Formula & Space group & Functional & Remark & Energy of formation [eV per atom] \\
\hline
ZrCuSn & Pnma & LDA & doubtful: it includes the strain energy of another functional's geometry & -0.41 \\
Ca$_{3}$NiMnO$_{6}$ & R$\bar{3}$c & mBEEF & not the ground state; doubtful: it includes the strain energy of another functional's geometry & -2.60 \\